Relaxed structures from a DFT study of one Sc atom on free-standing pristine monolayer 1T-HfSe2

They can include metastable forms and reference structures, such as a clean host or a free molecule. Learned potentials proposed many of the starting structures, and made any amorphous part.

A slab (Hf16ScSe32, net moment 1 μB), relaxed in r2SCAN+rVV10:
49
Lattice="15.019 0 0 -7.5095 13.0068 0 0 0 17" pbc="T T F"
Se 0.947 2.714 6.415
Se 4.716 2.725 6.4
Se 8.42 2.726 6.399
Se 12.191 2.715 6.414
Se 6.569 5.933 6.4
Se -0.94 5.953 6.427
Se 2.821 5.959 6.428
Se 10.317 5.959 6.428
Se -2.826 9.219 6.428
Se 0.945 9.219 6.427
Se 4.694 9.204 6.415
Se 8.444 9.204 6.415
Se -4.688 12.473 6.416
Se -0.941 12.474 6.427
Se 2.806 12.473 6.414
Se 6.57 12.466 6.454
Hf -0.941 1.681 7.916
Hf 2.891 1.671 7.938
Hf 10.245 1.672 7.935
Hf 6.569 8.04 7.937
Hf -6.526 11.355 7.918
Hf 4.645 11.355 7.916
Hf 6.569 1.626 8.007
Hf 0.947 4.887 7.986
Hf 4.69 4.88 8.007
Hf 8.447 4.879 8.007
Hf 12.19 4.887 7.986
Hf -0.941 8.13 7.962
Hf 2.812 8.118 7.986
Hf 10.326 8.117 7.986
Hf -2.806 11.387 7.986
Hf 0.924 11.387 7.985
Se -0.941 3.776 9.547
Se -2.812 7.05 9.543
Se 0.931 7.05 9.543
Se -4.711 10.307 9.547
Se -0.94 10.292 9.543
Se 2.83 10.308 9.546
Se 4.688 0.543 9.552
Se 8.451 0.543 9.55
Se 1.021 0.592 9.585
Se 12.118 0.591 9.584
Se 2.812 3.791 9.552
Se 6.569 3.795 9.559
Se 10.326 3.79 9.551
Se 8.444 7.05 9.552
Se 4.694 7.05 9.552
Se 6.569 10.202 9.585
Sc 6.569 12.466 10.601

A slab (Hf16ScSe32, net moment 1 μB), relaxed in r2SCAN+rVV10:
49
Lattice="15.019 0 0 -7.5095 13.0068 0 0 0 17" pbc="T T F"
Se 4.739 2.721 6.338
Se 12.153 2.722 6.337
Se 6.584 5.916 6.338
Se 10.308 5.915 6.337
Se -0.951 5.956 6.34
Se 2.825 5.956 6.34
Se 0.937 9.227 6.34
Se 8.446 9.179 6.317
Se -4.665 12.483 6.317
Se -0.908 12.502 6.337
Se 2.782 12.503 6.337
Se 6.54 12.482 6.317
Se 0.938 2.69 6.372
Se 8.446 2.71 6.393
Se -2.836 9.225 6.373
Se 4.71 9.224 6.372
Hf -6.571 11.381 7.723
Hf 2.901 1.683 7.849
Hf 13.991 1.683 7.847
Hf 6.564 8.027 7.849
Hf 10.327 8.027 7.848
Hf -2.727 11.433 7.849
Hf 4.6 11.433 7.848
Hf -2.808 4.885 7.934
Hf 0.936 4.89 7.892
Hf 4.679 4.885 7.934
Hf -0.935 8.127 7.892
Hf 2.808 8.128 7.892
Hf 0.935 11.368 7.933
Hf 6.598 1.644 7.975
Hf 10.293 1.643 7.974
Hf 8.445 4.846 7.975
Se 4.674 0.532 9.467
Se 8.446 0.531 9.525
Se 12.219 0.532 9.465
Se 0.936 0.595 9.483
Se -0.932 3.783 9.471
Se 2.806 3.784 9.472
Se 6.559 3.8 9.525
Se 10.334 3.8 9.525
Se 0.937 7.046 9.455
Se -2.824 7.059 9.472
Se 4.697 7.059 9.473
Se 8.446 7.067 9.466
Se -4.651 10.272 9.482
Se -0.953 10.296 9.472
Se 2.828 10.296 9.471
Se 6.523 10.271 9.483
Sc 8.445 11.382 10.683

A slab (Hf16ScSe32, net moment 1 μB), relaxed in r2SCAN+rVV10:
49
Lattice="15.019 0 0 -7.5095 13.0068 0 0 0 17" pbc="T T F"
Se 1.005 2.706 6.319
Se 4.763 2.725 6.338
Se 8.453 2.724 6.338
Se 12.211 2.705 6.318
Se 2.9 5.951 6.338
Se 10.314 5.95 6.337
Se 4.744 9.147 6.337
Se 8.469 9.145 6.337
Se -2.791 9.186 6.339
Se 0.986 9.186 6.339
Se 6.607 12.41 6.317
Se -0.902 12.456 6.339
Se -0.902 5.919 6.373
Se 6.606 5.94 6.393
Se -4.675 12.455 6.373
Se 2.871 12.455 6.373
Hf -0.902 1.605 7.725
Hf 2.945 1.653 7.849
Hf 10.272 1.653 7.849
Hf 1.063 4.913 7.85
Hf 12.151 4.912 7.848
Hf 4.726 11.257 7.849
Hf 8.488 11.256 7.848
Hf 6.607 1.59 7.934
Hf -4.648 8.114 7.934
Hf -0.904 8.117 7.891
Hf 2.839 8.116 7.934
Hf -2.773 11.354 7.891
Hf 0.967 11.356 7.892
Hf 4.759 4.873 7.976
Hf 8.454 4.872 7.974
Hf 6.605 8.074 7.973
Se 1.022 0.493 9.484
Se 4.717 0.519 9.472
Se 8.498 0.519 9.472
Se 12.195 0.495 9.485
Se -0.903 3.827 9.484
Se 2.835 3.762 9.467
Se 6.607 3.761 9.525
Se 10.38 3.762 9.466
Se -2.772 7.013 9.471
Se 0.967 7.015 9.472
Se 4.72 7.03 9.525
Se 8.494 7.03 9.524
Se -4.663 10.288 9.471
Se -0.903 10.276 9.454
Se 2.858 10.289 9.472
Se 6.607 10.297 9.466
Sc -0.9 1.606 10.683

A slab (Hf16ScSe32, net moment 1 μB), relaxed in r2SCAN+rVV10:
49
Lattice="15.019 0 0 -7.5095 13.0068 0 0 0 17" pbc="T T F"
Se 6.192 12.735 6.234
Se 11.601 3.136 6.306
Se 2.536 12.553 6.595
Se -0.894 5.936 6.814
Se 4.779 9.107 6.752
Se 0.936 9.175 6.827
Se 8.179 2.823 6.898
Se 2.831 5.846 6.935
Se 10.116 6.12 6.916
Se 6.487 5.995 7.023
Se -2.822 9.247 7.096
Se -1.117 12.462 7.053
Se 1.11 2.386 7.187
Se 4.572 2.596 7.23
Se 8.615 9.393 7.34
Hf 13.541 2.138 7.475
Se -4.873 12.308 7.633
Hf 4.557 11.484 7.876
Hf 10.158 1.727 8.194
Hf 12.079 5.019 8.304
Hf -0.885 8.076 8.44
Hf 2.842 8.14 8.356
Hf 0.95 11.374 8.351
Sc 0 -0.001 8.499
Hf 0.918 4.836 8.482
Hf 6.587 8.172 8.518
Hf 4.662 4.869 8.646
Hf 8.391 4.934 8.562
Hf 6.554 1.636 8.651
Hf -4.57 7.993 8.695
Hf -2.654 11.282 8.81
Hf 2.947 1.524 9.125
Se 12.379 0.7 9.369
Hf -6.037 10.866 9.524
Se -1.11 3.615 9.658
Se 2.934 10.413 9.771
Se 6.395 10.623 9.813
Se 8.622 0.547 9.95
Se 10.329 3.764 9.903
Se 1.019 7.014 9.978
Se -2.611 6.889 10.087
Se 4.675 7.163 10.066
Se -0.673 10.185 10.104
Se 6.569 3.835 10.174
Se 2.727 3.901 10.249
Se 8.402 7.075 10.186
Se 4.97 0.456 10.408
Se -4.094 9.875 10.695
Se 1.312 0.273 10.766
